With HISS, we obtain for absorbed moisture (a single H2O, molecular or as two -OH groups) in low-density amorphous InGaZnO4 at 4.75 g/cc (at a site beside a void where it rests at charge 0 as two hydroxyls, with O bonded to Zn at 2.00 Å, In at 2.30 Å, In at 2.51 Å, and O bonded to Zn at 2.01 Å, In at 2.19 Å) (remark: a learned potential made the glass; not checked against measurements, and a related check on crystals missed; one site in one model) an energy difference ΔE (two hydroxyls minus intact molecule) of -0.11 eV.

With HSE06, we obtain for one added water molecule (whole or as two hydroxyls) in amorphous Ga-Zn oxide (Ga:Zn = 1:1) (at a site beside a void where it rests at charge 0 as two hydroxyls, with O bonded to Ga at 1.88 Å, Ga at 1.98 Å, and O bonded to Ga at 2.00 Å, Ga at 2.14 Å, Ga at 2.20 Å) (remark: a learned potential made the glass; not checked against measurements, and a related check on crystals missed; one site in one model) an energy difference ΔE (two hydroxyls minus intact molecule) of -0.15 eV.

Calculations on one added water molecule (whole or as two hydroxyls) in amorphous In-Zn oxide (In:Zn = 1:5) (at a site beside a void where it rests at charge 0 as two hydroxyls, with O bonded to Zn at 1.98 Å, Zn at 2.01 Å, In at 2.25 Å, and O bonded to Zn at 1.98 Å, In at 2.24 Å) with HSE06 (remark: a learned potential made the glass; not checked against measurements, and a related check on crystals missed; one site in one model) yield an energy difference ΔE (two hydroxyls minus intact molecule) of -0.86 eV.

With r²SCAN, we obtain for absorbed moisture (a single H2O, molecular or as two -OH groups) in amorphous indium-gallium-zinc oxide with a metal atom ratio of 1:1:4 (at a site beside a void where it rests at charge 0 as two hydroxyls, with O bonded to Ga at 1.88 Å, Zn at 2.04 Å, Zn at 2.30 Å, and O bonded to Zn at 1.93 Å, Zn at 1.99 Å) (remark: a learned potential made the glass; not checked against measurements, and a related check on crystals missed; one site in one model) an energy difference ΔE (two hydroxyls minus intact molecule) of -0.16 eV.

With HSE06, we obtain for one added water molecule (whole or as two hydroxyls) in amorphous In-Ga-Zn oxide (In:Ga:Zn = 4:1:1) (at a site beside a void where it rests at charge 0 as two hydroxyls, with O bonded to In at 2.17 Å, In at 2.22 Å, In at 2.26 Å, and O bonded to In at 2.24 Å, In at 2.24 Å) (remark: a learned potential made the glass; not checked against measurements, and a related check on crystals missed; one site in one model; includes a lasting rearrangement of the glass) an energy difference ΔE (two hydroxyls minus intact molecule) of -0.24 eV.

Calculations on one added water molecule (whole or as two hydroxyls) in amorphous In-Zn oxide (In:Zn = 1:3) (at a site beside a void where it rests at charge 0 as two hydroxyls, with O bonded to Zn at 2.01 Å, Zn at 2.04 Å, Zn at 2.06 Å, and O bonded to Zn at 2.04 Å, Zn at 2.08 Å, Zn at 2.09 Å) with r²SCAN (remark: a learned potential made the glass; not checked against measurements, and a related check on crystals missed; one site in one model) yield an energy difference ΔE (two hydroxyls minus intact molecule) of -1.20 eV.

With HSE06, we obtain for absorbed moisture (a single H2O, molecular or as two -OH groups) in amorphous indium-gallium-zinc oxide with a metal atom ratio of 5:1:3 (at a site beside a void where it rests at charge 0 as two hydroxyls, with O bonded to Zn at 2.03 Å, In at 2.22 Å, In at 2.31 Å, and O bonded to In at 2.13 Å, In at 2.16 Å, In at 2.43 Å) (remark: a learned potential made the glass; not checked against measurements, and a related check on crystals missed; one site in one model) an energy difference ΔE (two hydroxyls minus intact molecule) of -1.50 eV.

With DD-PBE0, we obtain for one added water molecule (whole or as two hydroxyls) in amorphous In-Zn oxide (In:Zn = 5:1) (at a site beside a void where it rests at charge 0 as two hydroxyls, with O bonded to Zn at 2.01 Å, Zn at 2.06 Å, In at 2.16 Å, and O bonded to In at 2.25 Å, In at 2.27 Å, In at 2.28 Å) (remark: a learned potential made the glass; not checked against measurements, and a related check on crystals missed; one site in one model; includes a lasting rearrangement of the glass) an energy difference ΔE (two hydroxyls minus intact molecule) of -0.55 eV.

Calculations on one added water molecule (whole or as two hydroxyls) in amorphous In-Ga-Zn oxide (In:Ga:Zn = 3:1:2) (at a site beside a void where it rests at charge 0 as two hydroxyls, with O bonded to Zn at 2.05 Å, In at 2.23 Å, In at 2.36 Å, and O bonded to In at 2.07 Å, In at 2.15 Å) with HSE06 (remark: a learned potential made the glass; not checked against measurements, and a related check on crystals missed; one site in one model) yield an energy difference ΔE (two hydroxyls minus intact molecule) of -0.33 eV.

Calculations on one added water molecule (whole or as two hydroxyls) in amorphous In-Zn oxide (In:Zn = 1:1) (at a site beside a void where it rests at charge 0 as two hydroxyls, with O bonded to Zn at 1.99 Å, Zn at 2.12 Å, Zn at 2.47 Å, and O bonded to Zn at 2.02 Å, In at 2.22 Å, Zn at 2.36 Å) with HSE06 (remark: a learned potential made the glass; not checked against measurements, and a related check on crystals missed; one site in one model) yield an energy difference ΔE (two hydroxyls minus intact molecule) of -0.84 eV.

With HSE06 (relaxed in HSE06), we obtain for absorbed moisture (a single H2O, molecular or as two -OH groups) in amorphous indium-gallium-zinc oxide with a metal atom ratio of 10:1:1 (at a site beside a void where it rests at charge 0 as two hydroxyls, with O bonded to In at 2.12 Å, In at 2.14 Å, and O bonded to In at 2.12 Å, In at 2.18 Å) (remark: a learned potential made the glass; not checked against measurements, and a related check on crystals missed; one site in one model) an energy difference ΔE (two hydroxyls minus intact molecule) of -0.74 eV.

With HISS, we obtain for one added water molecule (whole or as two hydroxyls) in amorphous In-Ga-Zn oxide (In:Ga:Zn = 2:1:3) (at a site beside a void where it rests at charge 0 as two hydroxyls, with O bonded to Ga at 2.02 Å, In at 2.12 Å, and O bonded to Ga at 1.89 Å, Zn at 2.06 Å, In at 2.43 Å) (remark: a learned potential made the glass; not checked against measurements, and a related check on crystals missed; one site in one model) an energy difference ΔE (two hydroxyls minus intact molecule) of -0.74 eV.